DFT results

* near-interfacial P_Si defect with H incorporated in Si₃N₄-on-Si(001), 1.2 Å into the Si from interface 1: HSE (remark: one site in one model; this method missed its lab check) isotropic P-31 hyperfine coupling of the atom with the largest spin density, charge state +1 369.4 MHz
* P on In's site near the interface of pseudomorphic In0.5Ga0.5As on InP(001), 6.8 Å into the InP from interface 1, at a site bonded to 4 P: HSE (remark: one site in one model; this method missed its lab check) isotropic P-31 hyperfine coupling of the atom with the largest spin density, charge state -1 1445.5 MHz